Calculated properties

With r²SCAN+rVV10, we obtain for tricarbonyl(trimethylenemethane)ruthenium adsorbed on a full inhibitor layer of acetic acid (bound by AcOH + OH* → C2H3O2* + H2O; 3.4 per nm²), less one molecule per cell, on amorphous SiO2 with 4.1 OH per 100 Å² of surface (surface cell area 1.45 nm²) (remark: one patch of a glass that a learned potential made; the slab has a lower form) a shortest O–C distance between the molecule and an inhibitor (O in the molecule, C in the inhibitor) of 2.84 Å, a precursor Ru height relative to the top of the undisturbed layer (highest heavy atom) of 0.1 Å and a net Bader charge of the adsorbed molecule of 0.00 e.
With r²SCAN+rVV10, we obtain for a Ru atom (bonded to 10 C) of intact adsorbed RuCp2 on Ru(0001), with a quarter layer of O in hcp hollows (2×2) (coverage 0.99 per nm²) a smallest bonded Ru–C distance of 2.16 Å, a max. Ru-C bond distance of 2.20 Å and a height z (z = 0 at the top heavy atom of the adsorbate-free surface) of 3.1 Å.